Relaxed structures from a DFT study of F on N's site at the threading edge (a-type) dislocation in GaN (P63mc)

They can include metastable forms and reference structures, such as a clean host or a free molecule. Learned potentials proposed many of the starting structures, and made any amorphous part.

The defect in the dipole's cell (FGa340N339, charge +1, net moment 1 μB), relaxed in r2SCAN:
680
Lattice="27.1075 0 -0.0001 1.6682 27.6389 -0.0003 0 0 10.3674" pbc="T T T"
Ga 19.436 0.185 0.002
Ga 22.787 0.19 0.005
Ga 16.05 0.339 0
Ga 26.199 0.352 0.003
Ga 2.504 0.536 0.002
Ga 12.652 0.541 0
Ga 5.904 0.696 0.001
Ga 9.266 0.702 0
Ga 1.54 17.157 0.001
Ga 4.571 17.338 -0.001
Ga 18.439 19.799 0
Ga 27.004 19.867 0.009
Ga 15.423 19.988 0.001
Ga 2.95 20.051 0.004
Ga 12.334 20.117 -0.001
Ga 6.067 20.154 0
Ga 9.206 20.175 -0.001
Ga 17.336 22.646 0.007
Ga 4.353 22.84 0
Ga 7.605 22.911 -0.001
Ga 22.762 25.027 0.023
Ga 19.308 25.195 0.01
Ga 26.265 25.262 0.008
Ga 2.561 25.442 0.005
Ga 15.905 25.419 0.002
Ga 5.922 25.586 0.001
Ga 9.243 25.637 0
Ga 12.557 25.577 -0.001
Ga 24.104 19.426 0.072
Ga 21.28 19.583 0.109
Ga 20.574 22.36 0.103
Ga 25.03 22.545 0.082
N 21.162 8.389 1.945
N 24.297 8.41 1.945
N 18.037 8.457 1.945
N 27.409 8.526 1.943
N 14.949 8.606 1.942
N 3.339 8.742 1.936
N 11.937 8.819 1.931
N 6.166 9.151 1.889
N 9.122 9.203 1.881
N 19.65 11.208 1.937
N 22.712 11.17 1.937
N 25.766 11.256 1.937
N 16.622 11.362 1.938
N 1.661 11.468 1.936
N 13.631 11.567 1.934
N 4.592 11.781 1.921
N 10.697 11.841 1.917
N 7.638 11.932 1.914
N 21.193 13.947 1.929
N 24.224 13.974 1.928
N 18.196 14.112 1.933
N 27.207 14.194 1.935
N 15.215 14.329 1.937
N 3.063 14.469 1.933
N 12.236 14.544 1.931
N 6.102 14.635 1.929
N 9.186 14.658 1.929
N 22.716 16.653 1.9
N 19.751 16.837 1.927
N 25.665 16.898 1.928
N 16.79 17.089 1.939
N 1.519 17.182 1.941
N 13.789 17.277 1.938
N 4.559 17.355 1.939
N 7.645 17.424 1.938
N 10.736 17.396 1.938
N 24.096 19.568 1.949
N 18.444 19.834 1.935
N 26.999 19.884 1.944
N 15.421 20.002 1.942
N 2.948 20.061 1.946
N 12.334 20.123 1.944
N 6.065 20.157 1.945
N 9.205 20.178 1.945
N 19.437 0.166 1.97
N 22.786 0.158 1.972
N 16.047 0.322 1.964
N 26.189 0.307 1.966
N 2.497 0.498 1.965
N 12.654 0.51 1.965
N 5.901 0.671 1.969
N 9.265 0.68 1.969
N 17.812 2.934 1.962
N 21.125 2.879 1.961
N 24.442 2.915 1.962
N 0.707 3.051 1.962
N 14.454 3.083 1.961
N 4.127 3.247 1.967
N 11.049 3.281 1.966
N 7.591 3.455 1.98
N 19.515 5.635 1.955
N 22.767 5.62 1.955
N 16.252 5.727 1.956
N 26.039 5.684 1.956
N 2.257 5.836 1.96
N 12.94 5.894 1.959
N 5.675 6.107 1.972
N 9.528 6.168 1.969
N 21.357 19.587 1.984
N 24.828 22.434 2.002
N 20.595 22.459 1.98
N 17.347 22.626 1.964
N 28.172 22.672 1.957
N 4.346 22.824 1.956
N 14.087 22.796 1.955
N 7.602 22.899 1.955
N 10.845 22.889 1.954
N 22.767 25.009 1.991
N 19.294 25.212 1.97
N 26.24 25.196 1.971
N 2.551 25.403 1.966
N 15.906 25.392 1.963
N 5.917 25.56 1.963
N 9.24 25.616 1.962
N 12.557 25.555 1.962
Ga 19.458 2.025 2.591
Ga 22.786 2.019 2.592
Ga 16.098 2.163 2.59
Ga 26.157 2.151 2.593
Ga 2.456 2.337 2.595
Ga 12.71 2.354 2.593
Ga 5.889 2.528 2.598
Ga 9.293 2.54 2.597
Ga 21.136 4.726 2.59
Ga 17.862 4.781 2.589
Ga 24.416 4.761 2.59
Ga 0.629 4.887 2.591
Ga 14.553 4.922 2.588
Ga 4.021 5.081 2.596
Ga 11.17 5.122 2.593
Ga 7.58 5.318 2.633
Ga 19.577 7.477 2.59
Ga 22.736 7.46 2.59
Ga 25.893 7.522 2.591
Ga 16.439 7.567 2.589
Ga 1.908 7.659 2.592
Ga 13.348 7.717 2.589
Ga 4.938 7.871 2.593
Ga 10.348 7.924 2.588
Ga 21.17 10.221 2.589
Ga 24.264 10.242 2.59
Ga 18.09 10.293 2.589
Ga 15.056 10.448 2.587
Ga 27.333 10.36 2.59
Ga 3.234 10.58 2.587
Ga 12.065 10.657 2.583
Ga 6.152 10.945 2.585
Ga 9.149 10.986 2.582
Ga 19.65 13.031 2.586
Ga 22.715 12.988 2.587
Ga 25.774 13.077 2.588
Ga 16.64 13.199 2.585
Ga 1.666 13.302 2.587
Ga 13.656 13.409 2.584
Ga 4.628 13.592 2.588
Ga 10.683 13.648 2.586
Ga 7.651 13.728 2.586
Ga 21.184 15.75 2.58
Ga 24.249 15.774 2.584
Ga 18.198 15.942 2.58
Ga 27.232 16.017 2.591
Ga 15.228 16.17 2.585
Ga 3.091 16.293 2.591
Ga 12.23 16.368 2.587
Ga 6.121 16.451 2.589
Ga 9.185 16.473 2.588
Ga 22.679 18.423 2.557
Ga 19.826 18.674 2.557
Ga 25.658 18.699 2.605
Ga 16.876 18.931 2.586
Ga 1.484 19.011 2.597
Ga 13.841 19.109 2.588
Ga 4.536 19.18 2.592
Ga 7.642 19.249 2.589
Ga 10.756 19.223 2.588
Ga 18.955 21.628 2.565
Ga 26.636 21.673 2.617
Ga 15.665 21.825 2.581
Ga 2.761 21.881 2.594
Ga 5.998 21.985 2.59
Ga 9.221 22.008 2.588
Ga 12.439 21.953 2.587
Ga 20.955 24.217 2.571
Ga 24.56 24.29 2.612
Ga 17.546 24.456 2.58
Ga 28.013 24.497 2.598
Ga 14.189 24.63 2.587
Ga 4.275 24.656 2.593
Ga 7.592 24.735 2.591
Ga 10.884 24.726 2.589
Ga 22.771 26.902 2.592
Ga 19.369 27.044 2.587
Ga 26.191 27.048 2.596
Ga 2.502 27.239 2.595
Ga 15.974 27.23 2.59
Ga 5.9 27.403 2.593
Ga 12.594 27.401 2.591
Ga 9.252 27.463 2.592
Ga 7.66 8.443 2.713
Ga 23.472 21.206 2.725
N 21.137 4.738 4.548
N 17.865 4.793 4.547
N 24.415 4.777 4.548
N 0.625 4.91 4.549
N 14.562 4.937 4.548
N 19.581 7.475 4.537
N 22.735 7.461 4.538
N 25.887 7.522 4.536
N 16.45 7.56 4.534
N 1.892 7.651 4.531
N 13.372 7.702 4.528
N 4.908 7.848 4.521
N 10.389 7.895 4.516
N 7.667 8.149 4.508
N 21.17 10.212 4.531
N 24.269 10.233 4.532
N 18.086 10.278 4.531
N 27.341 10.346 4.53
N 15.052 10.427 4.529
N 3.246 10.561 4.526
N 12.06 10.636 4.523
N 6.17 10.901 4.503
N 9.138 10.946 4.498
N 19.641 13.012 4.524
N 22.72 12.975 4.525
N 25.791 13.06 4.526
N 16.624 13.173 4.527
N 1.684 13.283 4.528
N 13.642 13.387 4.527
N 4.646 13.569 4.52
N 10.671 13.626 4.518
N 7.654 13.707 4.514
N 21.183 15.724 4.515
N 24.269 15.752 4.516
N 18.173 15.904 4.52
N 27.245 16.001 4.529
N 15.218 16.149 4.529
N 3.102 16.277 4.529
N 6.126 16.438 4.527
N 12.221 16.351 4.528
N 9.182 16.46 4.526
N 22.739 18.37 4.468
N 19.758 18.587 4.491
N 25.651 18.685 4.521
N 16.879 18.912 4.533
N 1.471 19.001 4.539
N 13.845 19.097 4.536
N 4.531 19.173 4.538
N 7.64 19.244 4.536
N 10.756 19.216 4.536
N 15.681 21.824 4.549
N 5.992 21.992 4.548
N 9.222 22.014 4.546
N 12.447 21.957 4.547
N 19.459 2.042 4.556
N 22.789 2.04 4.556
N 16.101 2.185 4.554
N 26.158 2.18 4.555
N 2.456 2.369 4.558
N 12.712 2.38 4.558
N 5.891 2.551 4.567
N 9.292 2.561 4.567
N 4.017 5.109 4.558
N 11.177 5.144 4.557
N 7.586 5.328 4.591
N 23.397 21.275 4.645
N 18.952 21.614 4.562
N 26.597 21.691 4.568
N 2.744 21.888 4.555
N 20.988 24.27 4.555
N 24.57 24.307 4.57
N 17.556 24.477 4.556
N 28.003 24.52 4.562
N 14.195 24.646 4.553
N 4.27 24.676 4.556
N 10.886 24.74 4.552
N 7.591 24.751 4.553
N 22.778 26.923 4.567
N 19.377 27.07 4.56
N 26.193 27.078 4.562
N 2.501 27.271 4.558
N 15.977 27.256 4.557
N 5.901 27.429 4.559
N 12.594 27.423 4.558
N 9.253 27.484 4.558
Ga 19.438 0.198 5.186
Ga 22.792 0.197 5.186
Ga 26.198 0.349 5.187
Ga 16.043 0.353 5.187
Ga 2.503 0.535 5.186
Ga 12.651 0.542 5.184
Ga 5.904 0.696 5.185
Ga 9.266 0.702 5.184
Ga 21.125 2.902 5.182
Ga 24.446 2.944 5.182
Ga 17.81 2.958 5.18
Ga 0.71 3.085 5.182
Ga 14.454 3.11 5.18
Ga 4.129 3.283 5.182
Ga 11.049 3.315 5.179
Ga 7.593 3.467 5.183
Ga 19.516 5.644 5.178
Ga 22.766 5.631 5.179
Ga 16.256 5.736 5.175
Ga 26.037 5.698 5.177
Ga 2.253 5.85 5.173
Ga 12.947 5.903 5.169
Ga 5.679 6.131 5.169
Ga 9.523 6.2 5.165
Ga 18.037 8.446 5.179
Ga 21.161 8.382 5.18
Ga 24.297 8.403 5.18
Ga 27.409 8.514 5.181
Ga 14.954 8.588 5.178
Ga 3.335 8.722 5.18
Ga 11.948 8.795 5.175
Ga 6.204 9.094 5.159
Ga 9.099 9.147 5.153
Ga 19.643 11.188 5.181
Ga 22.714 11.152 5.181
Ga 25.777 11.236 5.182
Ga 16.611 11.337 5.179
Ga 1.676 11.444 5.179
Ga 13.622 11.542 5.175
Ga 4.618 11.751 5.173
Ga 10.681 11.811 5.171
Ga 7.643 11.906 5.17
Ga 21.187 13.915 5.18
Ga 24.237 13.943 5.183
Ga 18.176 14.076 5.18
Ga 27.228 14.167 5.181
Ga 15.198 14.302 5.177
Ga 3.088 14.444 5.18
Ga 12.22 14.52 5.178
Ga 6.115 14.617 5.178
Ga 9.182 14.641 5.177
Ga 22.724 16.602 5.189
Ga 19.721 16.762 5.183
Ga 25.681 16.866 5.19
Ga 16.776 17.061 5.178
Ga 1.537 17.159 5.185
Ga 4.57 17.34 5.184
Ga 13.778 17.256 5.182
Ga 7.648 17.413 5.181
Ga 10.731 17.382 5.181
Ga 24.083 19.511 5.166
Ga 18.457 19.794 5.193
Ga 26.993 19.869 5.199
Ga 15.428 19.987 5.185
Ga 2.945 20.053 5.189
Ga 12.336 20.117 5.183
Ga 6.066 20.154 5.185
Ga 9.206 20.175 5.183
Ga 24.85 22.474 5.189
Ga 17.346 22.648 5.184
Ga 20.501 22.561 5.241
Ga 28.171 22.692 5.198
Ga 4.346 22.84 5.187
Ga 14.094 22.807 5.183
Ga 7.604 22.911 5.184
Ga 10.849 22.899 5.183
Ga 22.785 25.063 5.199
Ga 19.286 25.248 5.192
Ga 26.25 25.245 5.198
Ga 2.556 25.438 5.189
Ga 15.905 25.42 5.184
Ga 5.921 25.585 5.185
Ga 9.243 25.636 5.184
Ga 12.557 25.576 5.183
Ga 21.306 19.216 5.253
N 2.495 0.495 7.15
N 12.659 0.505 7.149
N 17.813 2.931 7.145
N 21.124 2.878 7.146
N 24.443 2.916 7.146
N 0.706 3.05 7.146
N 14.459 3.075 7.146
N 11.051 3.279 7.15
N 19.515 5.635 7.139
N 22.766 5.62 7.139
N 16.253 5.726 7.14
N 26.04 5.685 7.14
N 2.257 5.836 7.144
N 12.943 5.891 7.143
N 21.162 8.389 7.129
N 24.296 8.411 7.129
N 18.037 8.458 7.129
N 27.409 8.528 7.128
N 14.95 8.606 7.126
N 3.338 8.744 7.12
N 11.937 8.818 7.114
N 6.165 9.151 7.072
N 9.123 9.203 7.065
N 19.651 11.211 7.122
N 22.712 11.173 7.121
N 25.764 11.261 7.122
N 16.624 11.365 7.122
N 1.659 11.472 7.12
N 13.632 11.568 7.118
N 4.591 11.782 7.105
N 10.698 11.841 7.101
N 7.638 11.932 7.098
N 21.193 13.952 7.112
N 24.219 13.983 7.115
N 18.201 14.122 7.119
N 27.201 14.204 7.119
N 15.217 14.33 7.119
N 3.061 14.472 7.117
N 12.237 14.544 7.115
N 6.102 14.636 7.113
N 9.186 14.658 7.113
N 22.706 16.678 7.108
N 19.765 16.863 7.112
N 25.649 16.925 7.121
N 16.797 17.089 7.119
N 1.514 17.188 7.124
N 13.794 17.278 7.122
N 4.556 17.356 7.123
N 7.644 17.424 7.122
N 10.738 17.396 7.122
N 21.376 19.615 7.057
N 24.035 19.621 7.08
N 18.47 19.821 7.12
N 26.974 19.893 7.132
N 15.436 20.001 7.126
N 2.934 20.059 7.13
N 12.34 20.123 7.128
N 6.061 20.156 7.129
N 9.206 20.177 7.129
Ga 22.842 21.259 7.066
N 20.91 22.363 7.099
N 24.679 22.414 7.139
N 17.408 22.617 7.137
N 4.332 22.82 7.142
N 14.106 22.791 7.138
N 7.6 22.897 7.139
N 10.85 22.887 7.138
N 2.544 25.397 7.149
N 15.92 25.379 7.147
N 5.914 25.558 7.147
N 9.241 25.614 7.146
N 12.562 25.552 7.146
N 19.44 0.16 7.154
N 22.787 0.163 7.154
N 16.06 0.3 7.151
N 26.186 0.303 7.151
N 5.9 0.67 7.153
N 9.267 0.678 7.153
N 4.126 3.247 7.151
N 7.592 3.454 7.164
N 5.675 6.107 7.155
N 9.529 6.167 7.153
N 28.123 22.659 7.153
N 22.78 25.029 7.172
N 19.337 25.15 7.158
N 26.227 25.184 7.164
Ga 19.457 2.021 7.776
Ga 22.787 2.021 7.776
Ga 26.155 2.148 7.776
Ga 16.104 2.151 7.775
Ga 2.455 2.335 7.779
Ga 12.713 2.35 7.777
Ga 5.889 2.527 7.782
Ga 9.294 2.539 7.78
Ga 21.136 4.725 7.774
Ga 17.861 4.779 7.773
Ga 24.416 4.762 7.774
Ga 0.629 4.887 7.775
Ga 14.556 4.917 7.772
Ga 4.02 5.081 7.78
Ga 11.171 5.12 7.776
Ga 7.58 5.317 7.817
Ga 19.577 7.477 7.774
Ga 22.736 7.461 7.774
Ga 25.893 7.523 7.775
Ga 16.44 7.567 7.773
Ga 1.907 7.659 7.776
Ga 13.349 7.716 7.773
Ga 4.937 7.872 7.776
Ga 10.348 7.924 7.772
Ga 21.17 10.222 7.774
Ga 24.264 10.243 7.774
Ga 18.091 10.295 7.774
Ga 15.058 10.449 7.771
Ga 27.331 10.363 7.774
Ga 3.232 10.582 7.77
Ga 12.066 10.657 7.767
Ga 6.151 10.946 7.768
Ga 9.149 10.986 7.766
Ga 19.652 13.034 7.773
Ga 22.714 12.991 7.773
Ga 25.771 13.084 7.773
Ga 16.643 13.204 7.771
Ga 1.661 13.308 7.77
Ga 13.657 13.409 7.768
Ga 4.626 13.594 7.771
Ga 10.684 13.648 7.769
Ga 7.65 13.728 7.769
Ga 21.184 15.753 7.771
Ga 24.244 15.786 7.773
Ga 18.206 15.953 7.772
Ga 27.219 16.034 7.769
Ga 15.232 16.17 7.769
Ga 3.085 16.297 7.773
Ga 12.232 16.369 7.771
Ga 6.119 16.452 7.773
Ga 9.185 16.474 7.772
Ga 22.714 18.459 7.771
Ga 19.847 18.69 7.783
Ga 25.587 18.757 7.761
Ga 16.882 18.925 7.773
Ga 1.459 19.019 7.778
Ga 13.848 19.11 7.772
Ga 4.527 19.182 7.775
Ga 7.64 19.25 7.773
Ga 10.758 19.224 7.772
Ga 18.983 21.59 7.766
Ga 26.505 21.678 7.758
Ga 15.686 21.82 7.769
Ga 2.732 21.878 7.77
Ga 5.991 21.984 7.772
Ga 9.222 22.008 7.771
Ga 12.446 21.952 7.77
Ga 21.035 24.204 7.785
Ga 24.542 24.239 7.776
Ga 17.558 24.447 7.777
Ga 28 24.489 7.777
Ga 14.195 24.626 7.773
Ga 4.27 24.652 7.775
Ga 7.591 24.733 7.774
Ga 10.885 24.724 7.773
Ga 22.78 26.909 7.781
Ga 19.387 27.015 7.777
Ga 26.185 27.039 7.775
Ga 2.499 27.235 7.777
Ga 15.979 27.221 7.775
Ga 5.899 27.401 7.777
Ga 12.596 27.398 7.775
Ga 9.252 27.462 7.776
Ga 7.659 8.444 7.897
N 19.459 2.033 9.74
N 22.787 2.035 9.741
N 16.105 2.175 9.737
N 26.157 2.181 9.738
N 2.456 2.37 9.741
N 12.713 2.379 9.741
N 21.137 4.736 9.732
N 17.866 4.79 9.731
N 24.414 4.777 9.732
N 0.624 4.911 9.733
N 14.564 4.934 9.731
N 4.016 5.11 9.742
N 11.178 5.144 9.74
N 19.581 7.476 9.721
N 22.735 7.462 9.721
N 25.886 7.523 9.72
N 16.451 7.56 9.718
N 1.891 7.653 9.715
N 13.373 7.701 9.712
N 4.908 7.848 9.705
N 10.389 7.895 9.7
N 7.667 8.149 9.691
N 21.171 10.216 9.715
N 24.266 10.238 9.715
N 18.089 10.282 9.715
N 15.054 10.429 9.713
N 27.337 10.351 9.714
N 3.245 10.562 9.709
N 12.061 10.636 9.706
N 6.17 10.9 9.687
N 9.138 10.945 9.682
N 19.647 13.023 9.709
N 22.717 12.986 9.709
N 25.78 13.075 9.71
N 16.631 13.18 9.711
N 1.683 13.283 9.71
N 13.644 13.386 9.71
N 4.645 13.569 9.703
N 10.671 13.625 9.701
N 7.654 13.707 9.698
N 21.183 15.75 9.696
N 24.242 15.791 9.702
N 18.192 15.925 9.707
N 27.246 16.001 9.708
N 15.22 16.147 9.713
N 3.102 16.276 9.713
N 12.222 16.35 9.711
N 6.126 16.437 9.71
N 9.182 16.46 9.71
N 22.672 18.509 9.688
N 19.807 18.642 9.7
N 25.645 18.695 9.697
N 16.869 18.902 9.714
N 1.473 18.999 9.721
N 13.841 19.095 9.718
N 4.533 19.172 9.72
N 7.64 19.243 9.719
N 10.755 19.215 9.719
N 18.88 21.615 9.713
N 26.616 21.692 9.739
N 15.666 21.825 9.73
N 2.755 21.885 9.732
N 5.994 21.992 9.73
N 9.221 22.014 9.729
N 12.442 21.956 9.729
N 17.551 24.475 9.742
N 28.009 24.522 9.745
N 14.194 24.647 9.737
N 4.271 24.677 9.739
N 10.885 24.741 9.736
N 7.591 24.752 9.736
N 19.386 27.037 9.742
N 26.191 27.081 9.742
N 2.502 27.272 9.741
N 15.977 27.254 9.739
N 5.901 27.429 9.742
N 12.594 27.423 9.741
N 9.252 27.484 9.742
N 5.891 2.552 9.751
N 9.292 2.561 9.75
N 7.587 5.329 9.774
F 23.736 21.243 9.826
N 21.002 24.176 9.752
N 24.57 24.272 9.762
N 22.778 26.9 9.756
Ga 9.524 6.2 10.349
Ga 6.204 9.094 10.343
Ga 9.099 9.147 10.337
Ga 21.124 2.899 10.365
Ga 24.444 2.943 10.366
Ga 17.811 2.954 10.364
Ga 0.71 3.086 10.365
Ga 14.456 3.106 10.363
Ga 4.129 3.284 10.365
Ga 11.05 3.315 10.363
Ga 7.593 3.467 10.366
Ga 19.516 5.644 10.362
Ga 22.766 5.631 10.362
Ga 16.257 5.735 10.358
Ga 26.036 5.698 10.361
Ga 2.253 5.851 10.357
Ga 12.948 5.902 10.352
Ga 5.679 6.132 10.353
Ga 18.038 8.448 10.363
Ga 21.161 8.384 10.363
Ga 24.296 8.406 10.364
Ga 27.407 8.516 10.364
Ga 14.955 8.588 10.361
Ga 3.335 8.722 10.363
Ga 11.949 8.794 10.359
Ga 19.645 11.196 10.364
Ga 22.713 11.16 10.365
Ga 25.772 11.245 10.365
Ga 16.614 11.341 10.362
Ga 1.675 11.444 10.362
Ga 13.623 11.542 10.359
Ga 4.618 11.751 10.357
Ga 10.681 11.811 10.355
Ga 7.643 11.906 10.354
Ga 21.189 13.938 10.365
Ga 24.225 13.969 10.365
Ga 18.183 14.092 10.362
Ga 27.228 14.166 10.364
Ga 15.2 14.301 10.361
Ga 3.088 14.443 10.363
Ga 12.221 14.519 10.361
Ga 6.115 14.617 10.361
Ga 9.183 14.64 10.36
Ga 22.693 16.683 10.356
Ga 19.742 16.822 10.366
Ga 25.688 16.859 10.364
Ga 16.778 17.059 10.365
Ga 13.78 17.255 10.364
Ga 7.649 17.412 10.364
Ga 10.731 17.382 10.364
Ga 28.202 22.694 10.365
Ga 14.087 22.807 10.366
Ga 10.846 22.899 10.366
